compound; case; method; remark; activation energy for permeation per atom relative to H₂ gas [eV]; diffusion energy barrier [eV]
additional H atom in a-W₆₄B₂₀N₁₆; individual cell, highest-lying saddle on the easiest path for long-range transport, W at 1.74, 1.79, 1.86 Å, zero-point vibrational energy omitted; r²SCAN; "not checked against measurements; for H in metallic glasses such barriers are mostly above the measured ones; a learned potential made the glass"; 1.05; 1.14